Calculated properties

Task: estimate the HSE06 on r²SCAN geometries result for an O atom (bonded to 2 In and 2 Zn; 3.04 Å from the defect) at an O vacancy with one H 3.5 Å away (charge -1; as H on metal; the missing O was bonded to 1 In and 2 Ga; the metals nearest to the vacant site are In at 1.5 Å, Ga at 1.7 Å, In at 2.6 Å, Ga at 2.9 Å and Ga at 3.2 Å) in amorphous InGaZnO_x (In/Ga/Zn molar ratio 1/2/1) (remark: such values missed their lab check; a learned potential made the glass; metals trap two of the electrons, and in HSE06 such forms are almost never as stable as charge +1; the sign means little, as η is near 1).
Answer: electric quadrupole coupling constant C_Q of the O-17 nucleus 1.88 MHz